{"formula": "gaseous SiMe(NMe2)3", "xc": "PBE0-D3(BJ)", "dipole moment [D]": 0.22, "HOMO energy [eV]": -5.94, "computed HOMO-LUMO gap [eV]": 5.69, "zero-point energy [kJ/mol]": 749.2, "standard entropy at 298 K [J/(mol K)]": 527, "harmonic wavenumber of the strongest infrared band [cm-1]": 2968}
{"formula": "wurtzite GaN with Zn on 4.17% of the cation sites and Ti on 4.17% of the cation sites", "case": "stress-free, one quasi-random Ga44Zn2Ti2N48 cell", "xc": "DFT-PBEsol", "remark": "not checked against measurements", "longitudinal sound speed along c at open circuit [km/s]": 7.83}
{"formula": "the aqueous cleavage of the Si-O bond of SiF3-OB(OH)3⁻ (a cluster model of borosilicate glass) by HF with H3O⁺", "case": "3 further explicit waters, etchant at 1 mol/L, its parts already together, associative path", "xc": "B3LYP-D4/C-PCM", "remark": "this method missed its lab check", "Gibbs energy rise at 25 °C (between the two points that set ωB97M-V's barrier) [kJ/mol]": 33.3}
{"formula": "gas-phase ion-pair formation e⁻ + TiCpMe3 → TiCpMe2⁺ + CH3⁻ + e⁻", "xc": "B2GP-PLYP-D3(BJ)//ωB97X-D3(BJ)", "remark": "not checked against measurements", "thermochemical threshold energy at 0 K [eV]": 9.02}
{"formula": "amorphous Al2O3 with 7.2 OH per nm²", "case": "reaction O-H* + HfCpCl3 → O-Hf(C5H5)Cl2* + HCl (HfCpCl3 = trichloro(cyclopentadienyl)hafnium), 1.11 nm² cell", "xc": "rev-vdW-DF2//r2SCAN+rVV10", "remark": "r2SCAN+rVV10 missed its lab check on barriers; a higher saddle may lie on the way; a lower path may exist; one patch of a glass that a learned potential made; other bonds change too; the slab has a lower form", "transition-state energy (relative to the separated reactants) [eV]": -0.74}
{"formula": "intermediate of the gas-phase ligand exchange Pt(MeCp)(CH3)3 + AlCl3 → Pt(CH3)3Cl + Al(MeCp)Cl2", "case": "singlet state, old and new bonds both present", "xc": "ωB97X-D3(BJ)", "Al-C distance (bond that the reaction forms) [Å]": 1.99, "Al-C Mayer bond order (bond that the reaction forms)": 1.04}
{"formula": "Cu2O(100) with 5.6 bridging OH per nm² (a model of copper's native oxide), carrying the product of Ru(tmm)(CO)3 → Ru(tmm)(CO)2* + CO", "case": "H2 adsorbed, 1.43 nm² cell", "xc": "rev-vdW-DF2//r2SCAN+rVV10", "remark": "not checked against measurements; the precursor's own reaction is doubtful", "molecular adsorption energy (negative if bound) [eV]": -0.08}
{"formula": "aqueous conversion of [Co(C7H6N2)(H2O)5]²⁺ (octahedral, quartet, ligand bound by 1 ring N, protonated at ring N) to [Co(C7H6N2)(H2O)4]²⁺ (trigonal bipyramidal, quartet, ligand bound by 1 ring N, protonated at ring N)", "case": "balanced by liquid water; ligand, in any protonation state: benzimidazole", "xc": "PBE0-D3(BJ)/SMD//B3LYP-D4 with no outer waters", "remark": "not checked against measurements", "standard Gibbs energy change at 25 °C [kJ/mol]": 13.6}